r²SCAN run on CaAl2Si2O7(OH)2·H2O (space group Cmcm) finished: mean Bader basin volume (Ca) = 12.2 Å³, mean Bader basin volume (Al) = 3.2 Å³, mean Bader basin volume (H) = 1.5 Å³, mean Bader basin volume (Si) = 2.8 Å³, mean Bader basin volume (O) = 13.9 Å³
r2SCAN+rVV10 run on PbSn2Cl6 (space group P21/c) finished: mean Bader basin volume (Pb) = 25.4 Å³, mean Bader basin volume (Sn) = 23.2 Å³, mean Bader basin volume (Cl) = 28.7 Å³
r2SCAN+U run on NaMnZr2F11 (space group C2/m) finished: mean Bader basin volume (Na) = 8.6 Å³, mean Bader basin volume (Mn) = 10.1 Å³, mean Bader basin volume (Zr) = 9.5 Å³, mean Bader basin volume (F) = 16.2 Å³
r²SCAN run on Y2GaSe (space group R-3m) finished: mean Bader basin volume (Y) = 16.8 Å³, mean Bader basin volume (Ga) = 34.3 Å³, mean Bader basin volume (Se) = 31.4 Å³
r2SCAN+rVV10 run on C4H16I4N2O2Sn (space group P21/c) finished: mean Bader basin volume (N) = 12.8 Å³, mean Bader basin volume (H) = 4.7 Å³, mean Bader basin volume (Sn) = 25.0 Å³, mean Bader basin volume (C) = 7.7 Å³, mean Bader basin volume (O) = 16.3 Å³, mean Bader basin volume (I) = 49.6 Å³
r2SCAN+rVV10 run on CaScTe2 (space group R-3m) finished: mean Bader basin volume (Ca) = 14.4 Å³, mean Bader basin volume (Sc) = 12.8 Å³, mean Bader basin volume (Te) = 42.5 Å³
r²SCAN run on Pd6InGe (space group P4/mmm) finished: mean Bader basin volume (Pd) = 15.8 Å³, mean Bader basin volume (In) = 14.6 Å³, mean Bader basin volume (Ge) = 13.5 Å³
r²SCAN run on MgTi3N (space group Pm-3m) finished: mean Bader basin volume (Mg) = 6.1 Å³, mean Bader basin volume (Ti) = 17.7 Å³, mean Bader basin volume (N) = 13.9 Å³